With r²SCAN, we obtain for cubic Lu-In compound LuIn$_{3}$ (Pm$\bar{3}$m, No. 221) a shear elastic modulus of 25 GPa and a Young modulus of 65 GPa.

With r²SCAN, we obtain for trigonal Mn$_{2}$Au$_{2}$OS$_{3}$ (P3m1, No. 156) a shear elastic modulus of 21 GPa and a Young modulus of 58 GPa.

Calculations on monoclinic LiSrCaMg$_{2}$ScN$_{4}$ (P2$_{1}$/m, No. 11) with r²SCAN yield a shear elastic modulus of 67 GPa and a Young modulus of 164 GPa.

Calculations on trigonal Ni-Pt compound NiPt$_{3}$ (P$\bar{3}$m1, No. 164) with r²SCAN yield a shear elastic modulus of 83 GPa and a Young modulus of 222 GPa.

Calculations on Ni11V8O32 (P-1) with r²SCAN+U yield a shear elastic modulus of 61 GPa and a Young modulus of 158 GPa.

With r²SCAN, we obtain for tetragonal TaW$_{2}$Ge (tantalum tungsten germanide) (P4/nmm, No. 129) a shear elastic modulus of 121 GPa and a Young modulus of 309 GPa.

Calculations on monoclinic Hf$_{4}$TiC$_{4}$N (C2/m, No. 12) with r²SCAN yield a shear elastic modulus of 202 GPa and a Young modulus of 478 GPa.

With r²SCAN+rVV10, we obtain for rhombohedral La-Cu compound LaCu$_{3}$ (R$\bar{3}$m, No. 166) a shear elastic modulus of 30 GPa and a Young modulus of 80 GPa.

With r²SCAN+rVV10, we obtain for cubic Tl$_{2}$Ba$_{2}$Te$_{3}$ (thallium barium telluride) (I2$_{1}$3, No. 199) a shear elastic modulus of 8 GPa and a Young modulus of 22 GPa.

With r²SCAN, we obtain for hexagonal ThCoNiH$_{2}$ (thorium cobalt nickel hydride) (P6$_{3}$/mmc, No. 194) a shear elastic modulus of 27 GPa and a Young modulus of 76 GPa.

Calculations on trigonal Sr$_{2}$BeZn$_{3}$P$_{4}$ (strontium beryllium zinc phosphide) (P$\bar{3}$m1, No. 164) with r²SCAN yield a shear elastic modulus of 49 GPa and a Young modulus of 119 GPa.

Calculations on tetragonal ScPa$_{3}$N$_{4}$ (scandium protactinium nitride) (P4/nmm, No. 129) with r²SCAN yield a shear elastic modulus of 105 GPa and a Young modulus of 272 GPa.

With r²SCAN, we obtain for orthorhombic Os-Ir compound Os$_{3}$Ir (Pmmn, No. 59) a shear elastic modulus of 249 GPa and a Young modulus of 624 GPa.

Calculations on Y2BiN (P4/nmm) with r²SCAN yield a shear elastic modulus of 27 GPa and a Young modulus of 73 GPa.

Calculations on triclinic NiPdAu$_{5}$CdIn (P1, No. 1) with r²SCAN yield a shear elastic modulus of 26 GPa and a Young modulus of 73 GPa.

With r²SCAN+rVV10, we obtain for trigonal CsAlTaSi$_{2}$N$_{5}$ (P3m1, No. 156) a shear elastic modulus of 22 GPa and a Young modulus of 56 GPa.

Calculations on anti-Th3P4-type Gd$_{4}$Sb$_{3}$ with r²SCAN+rVV10 yield a shear elastic modulus of 37 GPa and a Young modulus of 95 GPa.

Calculations on Er3RhB4 (Pmmm) with GGA-PBEsol yield a shear elastic modulus of 98 GPa and a Young modulus of 242 GPa.

With GGA-PBEsol, we obtain for CsY3Te4 (R-3m) a shear elastic modulus of 19 GPa and a Young modulus of 49 GPa.

Calculations on hexagonal Hf$_{3}$Ti$_{3}$In$_{2}$B (hafnium titanium indium boride) (P$\bar{6}$2m, No. 189) with GGA-PBEsol yield a shear elastic modulus of 65 GPa and a Young modulus of 165 GPa.

With r²SCAN+rVV10, we obtain for tetragonal Sn$_{7}$Te$_{8}$ (tin telluride) (P4/mmm, No. 123) a shear elastic modulus of 19 GPa and a Young modulus of 50 GPa.

With r²SCAN, we obtain for monoclinic Hf$_{3}$PdSb$_{7}$ (hafnium palladium antimonide) (P2$_{1}$/m, No. 11) a shear elastic modulus of 51 GPa and a Young modulus of 130 GPa.

With r²SCAN, we obtain for orthorhombic WRe$_{5}$Ga$_{6}$Si$_{6}$ (tungsten rhenium gallium silicide) (Cmm2, No. 35) a shear elastic modulus of 154 GPa and a Young modulus of 374 GPa.

Calculations on GaCr2O5 (Cmcm) with r²SCAN+rVV10 yield a shear elastic modulus of 80 GPa and a Young modulus of 213 GPa.